According to RPBE, Ru substituting for Si at the (211) twin boundary in C11b WSi$_2$ (A = 0.85 nm² per solute) (remark: not checked against measurements; the solute relaxes over 1 Å off that site) has an E$_{seg}$ at the most stable segregation site, relative to a substitutional site in bulk WSi$_2$ (negative if bound) of -2.50 eV.